First-principles data

crystal  space group  case  functional  remark  result  lab value
ZrTe2  C2/m  bismuth-on-tellurium substitution (Bi_Te), 1-in-24 replacement  HISS  -  mean density of states in a window of roughly ±0.4 eV centred on EF 0.154 states/eV per atom  -
ScTe  P63/mmc  sulfur-on-tellurium substitution (S_Te) (site 2 of 2), doped with 25% sulfur  optB88-vdW  doubtful: the average over energy may be far from the value at the Fermi level itself, and can even change the other way  mean density of states in a window of roughly ±0.4 eV centred on EF 0.757 states/eV per atom  -
Fe7Co5Pd2  P4/mmm  iridium-on-cobalt substitution (Ir_Co) (13-fold site), doped with 20% iridium  r2SCAN  -  mean density of states in a window of roughly ±0.4 eV centred on EF 0.571 states/eV per atom; spin polarization P close to the Fermi level -43.29 %; net spin magnetization integrated over the cell 29.36 μ_B; highest spin magnetic moment among all atomic sites 3.209 μ_B  -
NiAu2In  P4/mmm  -  LDA  -  mean density of states in a window of roughly ±0.4 eV centred on EF 0.473 states/eV per atom  -
MgZr3N  Cmcm  Ti substituting for Zr (15-fold site), 1 in 18  HSE06  -  mean density of states in a window of roughly ±0.4 eV centred on EF 0.451 states/eV per atom  -
BaCa2Au2  I4/mmm  -  HSE06  -  mean density of states in a window of roughly ±0.4 eV centred on EF 0.569 states/eV per atom  -
Ti4AuZn  P4/mmm  zirconium-on-titanium substitution (Zr_Ti) (next to 8 Ti and 4 Zn), 1-in-16 replacement  HISS  -  mean density of states in a window of roughly ±0.4 eV centred on EF 0.416 states/eV per atom  -
Ru2Rh  P3m1  Pd substituting for Rh (site 4 of 4), 8.33% Pd  LDA  -  mean density of states in a window of roughly ±0.4 eV centred on EF 0.981 states/eV per atom  -
Rh3Bi2S2  I213  phosphorus-on-sulfur substitution (P_S), 1-in-8 replacement  HSE06  doubtful: the cells may differ in a second way, such as a distortion that only some of them made, so their differences needn't come from the stated change  mean density of states in a window of roughly ±0.4 eV centred on EF 0.336 states/eV per atom  -
CaMgPd2Si2  P-3m1  platinum-on-palladium substitution (Pt_Pd), 1-in-18 replacement  HSE06  -  mean density of states in a window of roughly ±0.4 eV centred on EF 0.333 states/eV per atom  -
Cr8BC3  C2  -  r2SCAN  -  mean density of states in a window of roughly ±0.4 eV centred on EF 0.725 states/eV per atom; alloy formation enthalpy from the Fddd parent compounds Cr2B and Cr2C -15.04 meV per atom  -
Pt2CuAl  P4/mmm  neutral He interstitial, 32-atom cell  r2SCAN+D3(BJ)  -  mean density of states in a window of roughly ±0.4 eV centred on EF 0.207 states/eV per atom  -
rock-salt TiC  Fm-3m  cerium-on-titanium substitution (Ce_Ti), 1-in-16 replacement  SCAN  -  mean density of states in a window of roughly ±0.4 eV centred on EF 0.169 states/eV per atom  -
BaGa4Al3  P4/mmm  tin-on-aluminum substitution (Sn_Al) (8-fold site), 1-in-12 replacement  r2SCAN  -  mean density of states in a window of roughly ±0.4 eV centred on EF 0.266 states/eV per atom  -
HfPtNi4  F-43m  gold-on-platinum substitution (Au_Pt), 1-in-4 replacement  HSE06  -  mean density of states in a window of roughly ±0.4 eV centred on EF 0.541 states/eV per atom  -
antiperovskite Y3SnC  -  indium-on-tin substitution (In_Sn), 1-in-8 replacement  HSE06  -  mean density of states in a window of roughly ±0.4 eV centred on EF 0.368 states/eV per atom  -
Mg2Co4AsP3  Amm2  -  HSE06  -  mean density of states in a window of roughly ±0.4 eV centred on EF 0.364 states/eV per atom; alloy formation enthalpy from the I4/mmm parent compounds MgCo2P2 and MgCo2As2 43.67 meV per atom  -
RuO2  Pa-3  Lu substituting for Ru, 1 in 8  vdW-DF-cx  -  mean density of states in a window of roughly ±0.4 eV centred on EF 0.602 states/eV per atom  -
ZrIrCo4  F-43m  Rh substituting for Co, 1 in 16  r2SCAN  -  mean density of states in a window of roughly ±0.4 eV centred on EF 0.984 states/eV per atom; spin polarization P close to the Fermi level -57.10 %; net spin magnetization integrated over the cell 27.3 μ_B; highest spin magnetic moment among all atomic sites 1.802 μ_B  -
Ag5In3  P3m1  -  N12  -  mean density of states in a window of roughly ±0.4 eV centred on EF 0.332 states/eV per atom  -
Ge4Bi3InTe10  Pm  -  OFR2  -  mean density of states in a window of roughly ±0.4 eV centred on EF 0.224 states/eV per atom  -
Ta3TiV2C6  P3m1  neutral titanium on the tantalum site (Ti_Ta) (site 1 of 3), 48-atom supercell  r2SCAN  -  mean density of states in a window of roughly ±0.4 eV centred on EF 0.381 states/eV per atom  -
Fe5CoGe6  P2/m  neutral Fe vacancy (site 2 of 4), 24-atom cell  HSE06  -  mean density of states in a window of roughly ±0.4 eV centred on EF 0.316 states/eV per atom; spin polarization P close to the Fermi level -2.60 %; net spin magnetization integrated over the cell 26.08 μ_B; highest spin magnetic moment among all atomic sites 2.980 μ_B  -
Np2Pt2In  P4/mbm  hafnium-on-neptunium substitution (Hf_Np), 1-in-12 replacement  r2SCAN  not the ground state  mean density of states in a window of roughly ±0.4 eV centred on EF 0.910 states/eV per atom; spin polarization P close to the Fermi level 42.43 %; net spin magnetization integrated over the cell 41.63 μ_B; highest spin magnetic moment among all atomic sites 3.712 μ_B  -
Ba2IrPtGe  P4/nmm  neutral Pt vacancy, 30-atom cell  PBEsol  -  mean density of states in a window of roughly ±0.4 eV centred on EF 0.457 states/eV per atom  -
CaPt3P  I4mm  neutral P interstitial, 25-atom cell  r2SCAN  -  mean density of states in a window of roughly ±0.4 eV centred on EF 0.419 states/eV per atom  -
Ga7AlN5P3  P3m1  oxygen-on-nitrogen substitution (O_N) (site 5 of 5), 1-in-15 replacement  PBEsol  -  mean density of states in a window of roughly ±0.4 eV centred on EF 0.088 states/eV per atom  -
MnPt3  P63/mmc  -  HISS  -  mean density of states in a window of roughly ±0.4 eV centred on EF 0.373 states/eV per atom; spin polarization P close to the Fermi level -20.98 %; highest spin magnetic moment among all atomic sites 4.425 μ_B  MnPt3 (phase not stated): ordered moment = 3.6 μB (for Mn, 77 K, atomically ordered)
CoIn  P6/mmm  -  r2SCAN  -  mean density of states in a window of roughly ±0.4 eV centred on EF 0.547 states/eV per atom; spin polarization P close to the Fermi level -49.63 %; highest spin magnetic moment among all atomic sites 1.707 μ_B  -
Sr2Cu4SnGe3  P-4m2  -  optPBE-vdW  -  mean density of states in a window of roughly ±0.4 eV centred on EF 0.410 states/eV per atom  -
Sc3Ni2In4  P-6  neutral Ni-on-In antisite (11-fold site), 27-atom cell  BEEF-vdW  -  mean density of states in a window of roughly ±0.4 eV centred on EF 0.551 states/eV per atom  -
NaOsO3  Pnma  -  TM  -  mean density of states in a window of roughly ±0.4 eV centred on EF 0.634 states/eV per atom  -